With RPBE + transition-state theory with a kT/h prefactor, we obtain for a Si dangling bond (backed by two O and one Si) near the interface of SiO2 on Si(001) (model 2) (0.9 Å into the amorphous SiO2 from interface 1, total charge 0, reaction: Si-H + HCl → Si-Cl + H2) (remark: one path at one site in one model; not checked against measurements) a log10 of the ZPE-corrected forward rate constant in s⁻¹ at 125 °C of -4.4, a log10 of the ZPE-corrected forward rate constant in s⁻¹ at 400 °C of 2.9, a log10 k_r (s⁻¹, ZPE-corrected, T = 125 °C) of -2.3 and a log10 k_r (s⁻¹, ZPE-corrected, T = 400 °C) of 4.2. With LC-ωPBE + transition-state theory with a kT/h prefactor, we obtain for a Si dangling bond (backed by three C) near the interface of SiO2 on the polar faces of 4H-SiC (0.8 Å into the 4H-SiC from interface 1, the Si face, (0001), of 4H-SiC against SiO2, total charge 0, reaction: Si• + H2 → Si-H + H) (remark: one path at one site in one model; the released atom ends up bonded, not free; the same calculation in HSE06 missed its lab check) a log10 of the ZPE-corrected forward rate constant in s⁻¹ at 125 °C of 0.3, a log10 of the ZPE-corrected forward rate constant in s⁻¹ at 400 °C of 5.7, a log10 k_r (s⁻¹, ZPE-corrected, T = 125 °C) of -16.2 and a log10 k_r (s⁻¹, ZPE-corrected, T = 400 °C) of -4.1.